Computed values

Meep, on r2SCAN+U with the gap of HSE06 run on delafossite CuCoO2, gap: HSE06, wavelength: 246, period: 100, width: 30, height: 150 finished: wire-grid extinction ratio (ER) at λ = 246 nm = 48.0 dB, transmission of the wire grid at 246 nm = 39 %